| Compound | Space group | Method | Mean distance from Ta to its 4 nearest neighbours [Å] |
|---|---|---|---|
| fergusonite lutetium tantalate | C2/c, no. 15 | HSE06 | 1.903 |